Simulation summary

r²SCAN predicts that the coincidence interface of Mo(110) with bcc Ta(110) (matched at 9:8 surface cells, rotated by 19.5°, Ta strained by 1.1% and 1.1%) (remark: an idealized interface; a lower structure may exist; an atom of the conductor has entered the other material) has a lowest formation energy of an interfacial Mo vacancy (against bulk Mo) of 1.02 eV.